The (001) surface of B1 MgO (thickness t = 4.3 Å) was studied in PW91, where its EA equals 2.01 eV. In experiments on MgO (rocksalt, Fm-3m), the electron affinity is 0.85 eV (300 K).

The (010) surface of GeSiO4 (space group P21/c) (8.7 Å film) was studied in revPBE+D3(BJ), where its EA equals 5.30 eV.

The (0001) surface of trigonal Te (space group P3$_1$21) (thickness t = 6.0 Å) was studied in HSE06+D3(BJ), where its EA equals 5.28 eV. Measurements on Te (P3121) find an electron affinity of 4.44 eV (298 K).

The (11$\bar{2}$0) surface of trigonal Ga$_2$AlSb$_3$ (space group P3m1) (thickness t = 4.4 Å) was studied in GGA-PBE, where its EA equals 3.83 eV.

The (11$\bar{2}$0) surface of rhombohedral AlBAsSb (space group R3m) (thickness t = 5.8 Å) was studied in WC, where its EA equals 3.95 eV.

The (10$\bar{1}$0) surface of 2H-AlN (thickness t = 5.4 Å) was studied in HSE06@PBE, where its EA equals 2.81 eV. When AlN (P63mc) is measured, the electron affinity is 1.9 eV.

The (0001) surface of α-quartz SiO$_2$ (thickness t = 12.9 Å) was studied in GGA-PBE, where its EA equals 4.69 eV. Experiment gives SiO2 (amorphous) an electron affinity of 0.9 eV (298 K).

Within r2SCAN+D3(BJ)-ATM, a (110)-oriented film of InAs (with a thickness of about 13 Å) is found to have an EA of 4.33 eV.

Within DFT-LDA, an atomically thin sheet of monoclinic HfZrSe$_4$ (space group C2/m) (1L nanosheet) is found to have an EA of 5.38 eV.

The (001) surface of monoclinic Si (space group C2/m) (11.0 Å thick hydrogen-passivated film) was studied in vdW-DF-C09, where its EA equals 4.00 eV.

Within revTPSS, the (100) surface of tetragonal HfSiO$_4$ (space group P$\bar{4}$2$_1$m) (thickness t = 4.5 Å) is found to have an EA of 2.96 eV.

Within RPBE, a (100)-oriented film of Al$_2$O$_3$ (about 12 Å thick, with gallium in place of the outermost aluminum) is found to have an EA of 3.15 eV.

Within DFT-LDA, an atomically thin sheet of monoclinic Bi$_3$SbSeTe$_5$ (space group Cm) (3-layer) (remark: doubtful) is found to have an EA of 4.65 eV.

The (010) surface of monoclinic Ge$_5$STe$_4$ (space group Cm) (thickness t = 8.1 Å) was studied in GGA-PBE, where its EA equals 3.99 eV.

Within r2SCAN+D3(BJ), an atomically thin sheet of hexagonal Hg$_3$AsSe$_3$SI (space group P6$_3$mc) (3-layer) (remark: doubtful) is found to have an EA of 3.94 eV.

The (100) surface of trirutile-type MgBi$_2$O$_6$ (thickness t = 4.9 Å) was studied in r2SCAN0, where its EA equals 6.48 eV.